Simulation summary

crystal & space group & method & shortest distance from Co to its first shell of neighbours [Å] & longest distance from Co to its first shell of neighbours [Å] \\
\hline
CdCoCl$_{4}$ & C2/m & rev-vdW-DF2 & 2.442 & 2.457 \\
IrCoNi$_{2}$Si$_{4}$ & Pm & PBEsol & 2.297 & 2.772 \\
CoPd$_{3}$GeSi$_{3}$ & Pm & PBE & 2.320 & 2.477 \\
Fe$_{3}$Co$_{3}$PtNi$_{5}$ & Pm & PBEsol & 2.390 & 2.640 \\
Fe5Co2Ni3 & P2/m & PBEsol & 2.467 & 2.502 \\
Co2Ag3Cu & P2/m & PBEsol & 2.422 & 2.822 \\
CoNiSi$_{4}$ & C2/m & LDA & 2.267 & 2.298 \\